First-principles data

Crystal & Symmetry & Case & Functional & Result \\
\hline
In$_{5}$As$_{3}$S$_{3}$ & Pmm2, No. 25 & (120) surface & r2SCAN meta-GGA & non-dissociative CH$_{4}$ adsorption energy with the r2SCAN functional -0.12 eV \\
PtIr & R$\bar{3}$m, No. 166 & - & r2SCAN meta-GGA & mass per unit volume 21.80 g cm⁻³; energy relative to competing phases 25 meV/atom; cohesive energy (E$_{coh}$) 6.38 eV atom⁻¹; total density of states (TDOS) at E$_{F}$ 1.24 per eV per atom \\
SnHgCu$_{2}$Se$_{2}$S$_{2}$ & C2, No. 5 & (100) surface & r2SCAN meta-GGA & γ$_{surf}$ 0.3 J/m2 \\
Zn$_{24}$Cd$_{8}$Se$_{32}$Br & R3m, No. 160 & ISPIN = 1 & r2SCAN meta-GGA & enthalpy of formation -0.8 eV atom⁻¹ \\
CuSbTe$_{2}$ & Pnma, No. 62 & - & r²SCAN+rVV10 & mass per unit volume 6.37 g cm⁻³; energy relative to competing phases 23 meV/atom; cohesive energy (E$_{coh}$) 3.05 eV atom⁻¹ \\
BiSbTe & P3m1 & - & HSE06 hybrid DFT & calculated E$_{g}$ 0.0 eV \\
Y15ScZr16O56 & R-3m & - & r2SCAN meta-GGA & mass per unit volume 5.39 g cm⁻³; energy relative to competing phases 68 meV/atom; cohesive energy (E$_{coh}$) 7.34 eV atom⁻¹ \\
N3PbY4 & No. 194 & neutral vacant N site, N-rich regime & r2SCAN meta-GGA & energy of formation 4.7 eV \\
Sr24YIr7O48 & P-1 & - & r2SCAN meta-GGA & K$_{0}$ 95 GPa \\
Mn$_{3}$Mg$_{8}$O$_{11}$ & R$\bar{3}$m, No. 166 & - & HSE06 hybrid DFT & max. atomic moment 4.24 μB; saturation magnetization 0.00 T; energetic preference for ferromagnetism over the lowest-lying alternative ordering -60 meV per magnetic atom \\
Zn$_{9}$Cu$_{2}$Ca & I4$_{1}$/amd, No. 141 & - & r2SCAN meta-GGA & shear modulus G 46 GPa; modulus of elasticity 119 GPa \\
IrMoTi2 & Fm-3m, cubic & (111)-oriented surface & r2SCAN meta-GGA & vacuum work function 3.6 eV \\